a-GaZnO (Ga:Zn = 1:5), 15 O atoms (those within 4 Å of the defect) at an O vacancy holding one H (charge -1; as H on metal; the missing O was bonded to 1 Ga and 3 Zn; nearest metals Ga at 1.6 Å, Zn at 1.8 Å, Zn at 2.1 Å, Zn at 2.7 Å and Ga at 3.2 Å) / DFT (r2SCAN) (remark: not checked against measurements; a learned potential made the glass; metals trap two of the electrons, and in HSE06 such forms are almost never as stable as charge +1; without the cell's charged background, about 0.2 eV higher per unit of positive charge) / average initial-state O 1s core-level binding energy shift relative to the same atoms in the defect-free structure -0.09 eV
bixbyite In<sub>2</sub>O<sub>3</sub> (Ia-3), In-site Zn paired with In-site Hf, charge 0, on the In site with 6 O at 2.13 to 2.23 Å and the In site with 6 O at 2.18 Å, atom: Hf with 6 O at 2.03 to 2.19 Å, part of the defect / DFT (r2SCAN) / QTAIM atomic charge of Hf in the ground state 2.63 e
quartz (SiO<sub>2</sub>) (P3<sub>2</sub>21), O-site S paired with Si-site P, most stable configuration of each charge state / DD-r²SCAN (remark: the pair may not be bound; the supercell may bias an open shell's anisotropy; not checked against measurements) / dΔE_f/dε for (001) in-plane biaxial strain (positive in tension), q = +2, ε<sub>F</sub> = 0 at the VBM 13 meV/% / minimum ∂E<sub>form</sub>/∂ε over orientations, uniaxial tension along [100] with lateral relaxation, charge state +2, Fermi level at E<sub>v</sub> -21 meV/% / formation energy change per unit tensile strain under [100] uniaxial stress, highest value over orientations, q = +2, E<sub>F</sub> at the valence band maximum 37 meV/%
(2×1)-reconstructed Ge(100) surface with one Ge–OH and one Ge–H per dimer, all Ge–OH on the same side of the row, Cl atom (bonded to Mo; one of 2 alike) of intact adsorbed MoO2Cl2, 0.78 nm⁻² coverage / r²SCAN on r²SCAN+rVV10 geometries / atoms-in-molecules (AIM) charge on Cl in the ground state -0.53 e / spread of the Cl 2p3/2 initial-state shifts across like atoms (highest minus lowest) 0.16 eV
SiH<sub>2</sub>I<sub>2</sub>* dissociation into SiHI<sub>2</sub>* and H* on Si-terminated NiSi<sub>2</sub>(111) with 8.7 preadsorbed Cl atoms per nm², lateral cell area: 1.15 nm² / harmonic transition-state theory on rev-vdW-DF2 (remark: this method missed its lab check on clean surfaces' barriers; the surface itself rearranges; the layer rearranges into a higher form than its reference, and a lower one may exist) / log10 of the forward rate coefficient in s⁻¹ at 200 °C -8.9 / log10 of the forward rate coefficient in s⁻¹ at 300 °C -5.1 / log10 of the forward rate coefficient in s⁻¹ at 400 °C -2.4 / log10 γ (reaction probability per gas-phase collision with the surface, no blocking by the layer, 300 °C) -19.1
anatase TiO2 with 1 In for Ti and 1 interstitial Li in 16 formula units, lowest arrangement found, stress-free, space group Pm, the ideal anatase cell's axes a ≤ b / PBEsol on r²SCAN+rVV10 geometries (remark: not checked against measurements; functionals give different space groups) / average indium Born charge along a 3.84 e / average In Born charge Z* parallel to b 3.85 e / mean cc component of the Born effective charge tensor of In 3.83 e / average titanium Born charge along a 6.43 e / average Ti Born charge Z* parallel to b 6.39 e / mean cc component of the Born effective charge tensor of Ti 5.61 e
cubic Y<sub>2</sub>O<sub>3</sub> (Ia-3), H interstitial paired with Y-site Ge, charge +2, C1 symmetry, local vibrational mode: the 3rd highest of 3 found about its light atoms, a bend or wag of H across its bond to O / DFT (r2SCAN) / ω<sub>harm</sub> 893 1/cm / harmonic LVM frequency ω after D-for-H substitution at the defect 657 1/cm / ¹⁸O-labelled mode wavenumber in the harmonic approximation (label replacing one ¹⁶O at 0.99 Å from the H of the defect) 891 1/cm
unmodified ruthenium (0001), ordered monolayer of the amine C18H39N (R-NH2 → RNH2*, R = octadecyl) / rev-vdW-DF2 (remark: not checked against measurements; a small difference, which magnifies errors) / reaction energy ΔE<sub>r</sub> per molecule inserted into the monolayer (from 3.97 to 4.54 molecules/nm², negative if downhill) -1.5 eV / reaction energy ΔE<sub>r</sub> per molecule inserted into the monolayer (from 4.54 to 5.29 molecules/nm², negative if downhill) -1.9 eV
the gas-phase ligand exchange SiCl(CH3)3 + GeH4 → SiHCl(CH3)2 + GeH3CH3 / CCSD(T)//ωB97X-D3(BJ) (remark: not checked against measurements) / Δ<sub>r</sub>H(298 K) 21.9 kJ/mol
theta-Al<sub>2</sub>O<sub>3</sub>, Al monovacancy paired with O-site N, charge -1, spin 1/2, on the Al site with 4 O at a mean 1.77 Å and the O site with 3 Al at a mean 1.79 Å, about C1 symmetry, nucleus: O with 1 N at 1.35 Å and 1 Al at 1.95 Å, 1.35 Å from the atom with the most spin / PBEsol on HSE06 geometries (remark: this charge is never the stable one) / a<sub>iso</sub>(¹⁷O) -18.0 MHz / anisotropic ¹⁷O hyperfine coupling constant b (A∥ = a + 2b) -53.3 MHz / quadrupolar coupling constant χ of oxygen-17 -11.5 MHz / local spin population from Voronoi analysis 0.317 electrons
As2Se3 (C2/m), Li on As's site, on the 4i site with 6 Se neighbours at a mean 2.68 Å / hybrid DFT (HSE06) (remark: this method missed its lab check) / charge-state transition level (0/2−) referenced to the VBM 0.22 eV / charge-state transition level (0/2−) under the CBM 0.80 eV
the aqueous cleavage of the In-As bond of In(OH)2(H2O)-AsH2 (a cluster model of InAs) by HF, 6 further explicit waters, etchant at 1 mol/L, a path on which the metal first binds the new group / B3LYP-D4/C-PCM (remark: this method missed its lab check; the metal has fewer neighbors than in many solids, so may react far more easily than its film; the metal may hold too few waters; ωB97M-V's barriers on metals are below measured ones) / Gibbs free energy at 25 °C of the upper point relative to the lower point (points taken from the ωB97M-V barrier) 90.1 kJ/mol
second saddle point on the path by which water cleaves the In–P bond of the InP model compound In(OH)<sub>2</sub>(H<sub>2</sub>O)-PH<sub>2</sub> in aqueous solution, 2 further explicit waters, in pure water, hydrolysis; at this point: In-P breaks / B3LYP-D4/C-PCM / imaginary-mode frequency ν<sub>i</sub> (magnitude) 50 1/cm
aqueous redox couple [VF<sub>5</sub>(OH)]⁻/[VF<sub>5</sub>(H<sub>2</sub>O)]⁻, written as [VF<sub>5</sub>(OH)]⁻ + H⁺ + e⁻ ⇌ [VF<sub>5</sub>(H<sub>2</sub>O)]⁻ / LC-ωPBE-D3(BJ)/SMD//B3LYP-D4 with no outer waters (remark: the same calculation in ωB97M-V/SMD missed its lab check; the method's mean absolute error on like measurements is 0.44 V) / standard electrode potential vs SHE 2.12 V
GaAlSb<sub>2</sub> (P-4m2), Ga-site Er, atomically ordered alloy, each species in equilibrium with its pure elemental phase / rev-vdW-DF2 with HSE06 band edges (remark: the guest's 4f shell is frozen; not checked against measurements) / E<sub>form</sub> (E<sub>F</sub> at midgap) 0.16 eV / lowest-formation-energy charge state at midgap 0.00 e
4H polytype of SiC (P6₃mc) with thallium substituted for 2.78% of its carbon atoms (1.3×10²¹ dopants per cm³), charge-neutral periodic doping, hexagonal site bonded to 4 silicon atoms, cell fixed to the undoped r2SCAN lattice, dopant site symmetry 3m, no spin-orbit interaction / LAK on r²SCAN geometries (remark: not checked against measurements; another form is close in energy, and other methods may prefer it) / theoretical band centre of the minority-spin Tl p impurity band in the band gap above the VBM 1.89 eV / theoretical lower band edge of the minority-spin Tl p defect band within the gap, above E<sub>V</sub> 1.33 eV / theoretical top of the minority-spin Tl p impurity band in the band gap, measured from the valence band maximum 2.64 eV / electron filling of the spin-minority Tl p-derived gap level 69 % / on-site Tl contribution to the minority-channel Tl p state in the forbidden gap 31 %
bare β-Ga2O3(010), surface O atom (bonded to H and 2 Ga; level with the adsorbate-free surface's top heavy atom) beside reacted HBr (split into Br (on Ga) and H (on O)), coverage 0.73 per nm² / r²SCAN+rVV10 (remark: the surface is metastable, as it has a lower form; other products may be lower) / O–H bond length 0.96 Å / shortest O–Ga bond length 1.87 Å / max. O-Ga bond distance 2.03 Å
amorphous In-Ga oxide (In:Ga = 3:1), O atom (bonded to 2 In and 1 Ga at 1.85 to 2.13 Å) (the lower in coupling of 2 such), defect-free, quenched sample 6 / DFT (r2SCAN) (remark: such values missed their lab check; a learned potential made the glass) / C_Q(¹⁷O) 4.95 MHz / EFG asymmetry parameter η 0.71
zincblende GaP, Ga-site Ag, net magnetization 2 μB (q = 0), 1 μB (q = -1) / DFT (r2SCAN) (remark: the spin is unsure; from an extrapolated curve; such barriers missed their lab check, and real ones can be far lower) / ΔE<sub>b</sub> for hole capture, q = -1 (classical, from potential energy curves along the configuration coordinate) 0.19 eV
monoclinic HfO<sub>2</sub> (P2<sub>1</sub>/c), Hf-site Y paired with Hf-site Nb, q = 0 / DFT (r2SCAN) (remark: such values missed their lab check, which had only other elements) / initial-state chemical shift of the hafnium 4f binding energy for one atom 3.1 Å from the centre of the defect, referenced to the perfect lattice -0.12 eV
ZrCl<sub>4</sub> on the GaAs(100)-(2×2):As-S dimer surface, molecularly adsorbed at 0.78 per nm² / r²SCAN+rVV10 / sum of the net atomic Bader charges over the adsorbate -0.08 e / E<sub>vac</sub>(after adsorption) − E<sub>vac</sub>(before adsorption) 0.29 eV
amorphous In-Ga oxide (In:Ga = 1:2), O atom (bonded to 1 In and 2 Ga; 3.09 Å from the defect) at an O vacancy (charge 0; the missing O was bonded to 1 In and 2 Ga; nearest metals Ga at 1.7 Å, In at 1.8 Å, Ga at 2.4 Å, Ga at 3.4 Å and Ga at 3.4 Å) / DFT (r2SCAN) (remark: not checked against measurements; a learned potential made the glass; it may ionize in a larger cell; with the core hole its sign may differ) / initial-state O 1s core-level shift (CLS) from the mean O binding energy in the defect-free film -0.57 eV / defect-induced initial-state shift in the O 1s binding energy of the same atom 0.18 eV
IrAl (Pm-3m), Al-site Zn / optB86b-vdW on r²SCAN geometries (remark: not checked against measurements) / dissolution energy of Zn with elemental bulk Zn and Al as reference states 0.85 eV
uncovered W(110) surface, reaction Me* → CH2* + H* (ligand's decomposition on a metal; following CH4 → Me* + H), lateral cell area of 1.13 nm² / r²SCAN+rVV10 / forward reaction barrier, E<sub>a</sub>,fwd 0.59 eV / barrier for the reverse reaction 0.95 eV
amorphous hydrogenated silicon with 10 at.% hydrogen content (simulated as H<sub>12</sub>Si<sub>108</sub>), reaction Si-H + HBr → Si-Br + H2 of one molecule with one Si-H bond, reacting bond 1.49 Å long, chosen for a low transition-state energy, attacked atom Si bonded to H (1.49 Å) and three Si (2.37, 2.42, 2.48 Å), leaving atom H bonded to 1 Si / r²SCAN+rVV10 (remark: a learned potential made the glass; other bonds change too; some cells of the glass have a lower form; the highest of 3 saddles; a higher saddle may lie on the way; the gap nearly closes, so one determinant may be unreliable) / change in zero-point energy from the isolated gas molecule and empty glass to the transition state -0.01 eV
CoSi<sub>2</sub> (Fm-3m), C1 fluorite lattice, fully relaxed shear along [11-2] on the (111) plane / DFT (r2SCAN) / relative volume change at 1.4% shear strain 0.0 % / relative volume change at 3.5% shear strain 0.0 % / relative volume change at 7% shear strain 0.2 % / relative volume change at 10.5% shear strain 0.4 % / relative volume change at 14% shear strain 0.8 % / relative volume change at 17.5% shear strain 1.2 %
amorphous oxide with a metal composition of In:Ga:Zn = 2:3:1, Ga atom (bonded to 5 O; 3.62 Å from the defect) (the higher in coupling of 2 such) at an O vacancy (charge 0; the missing O was bonded to 1 In and 2 Ga; nearest metals In at 1.3 Å, Ga at 1.8 Å, Ga at 2.4 Å, In at 3.3 Å and Zn at 3.5 Å) / HSE06 on r²SCAN geometries (remark: such values missed their lab check; a learned potential made the glass; the sign means little, as η is near 1) / ⁷¹Ga quadrupole coupling constant (C_Q) -10.8 MHz
a-SiO<sub>2</sub>-coated a-InGaZnO<sub>4</sub>, Ga atom (bonded to 4 O at 1.86 to 2.02 Å and 1 F at 1.97 Å; bonded to the added F; 2.4 Å into the amorphous InGaZnO4 from the interface) at an O vacancy with added H and F (charge +2; 2.9 Å into the amorphous InGaZnO4 from the interface) in a stack / r²SCAN ΔSCF on HSE06 geometries (remark: atoms' shifts narrowly missed their lab check; one small model of the interface; includes a wider rearrangement of the stack) / Ga 2p core-level shift relative to the same atom in the defect-free structure 0.88 eV
zircon-type HfSiO<sub>4</sub>, O monovacancy paired with a Si antisite on the Hf site, charge -1, spin 1/2, about C1 symmetry, nucleus: O with 2 Si at 1.66 to 1.74 Å and 1 Hf at 2.30 Å, 1.74 Å from the atom with the most spin / DD-PBE0 on HSE06 geometries / a<sub>iso</sub>(¹⁷O) -57.1 MHz / anisotropic ¹⁷O hyperfine coupling constant b (A∥ = a + 2b) -7.12 MHz / quadrupolar coupling constant χ of oxygen-17 -5.12 MHz / local spin population from Voronoi analysis 0.043 electrons
HfZrO<sub>4</sub> (Cmmm), Zr-site Pd / r²SCAN with HSE06 band edges (remark: less sure for a partly filled d or f shell; a charge may not be stable; the host's gap may be too narrow) / charge-state transition level (3−/4−) referenced to the VBM 4.25 eV / charge-state transition level (3−/4−) under the CBM 1.05 eV
ligand-exchange equilibrium [Hf(OH)<sub>4</sub>(H<sub>2</sub>O)<sub>2</sub>] + C<sub>7</sub>H<sub>6</sub>O<sub>3</sub> ⇌ [Hf(C<sub>7</sub>H<sub>4</sub>O<sub>3</sub>)(OH)<sub>2</sub>(H<sub>2</sub>O)<sub>3</sub>] + H<sub>2</sub>O in water, ligand, in any protonation state: salicylate / ωB97M-V/SMD//B3LYP-D4 with 12 explicit outer waters (remark: not checked against measurements, and ωB97M-V/SMD's mean absolute error on binding constants is 2.5 log units) / log K at 25 °C 6.7 / standard Gibbs free energy change for the reaction at 25 °C -38.5 kJ/mol
the reaction CH3CH2I* → CH2CH2I* + H* on Rh(111) precovered with 1.3 hfac per nm², 1.57 nm² cell, hfac: hexafluoroacetylacetonate / harmonic transition-state theory on rev-vdW-DF2 (remark: this method missed its lab check on clean surfaces' barriers; further bonds break past the saddle) / log10 of the forward rate coefficient in s⁻¹ at 200 °C 5.9 / log10 of the forward rate coefficient in s⁻¹ at 300 °C 7.1 / log10 of the forward rate coefficient in s⁻¹ at 400 °C 7.9